Co3NiPt4(1 0 0) surface (space group I4/mmm), t_film = 3.8 Å by HISS (remark: doubtful: it includes the strain energy of another functional's geometry) => E_surf 2.0 J m-2